Calculated properties

We ran DFT-r2SCAN on PrFeSi (P4/nmm) and found that its color coordinate L* is 72, its a* is 1, its colour coordinate b* is 2 and its C*ab is 2.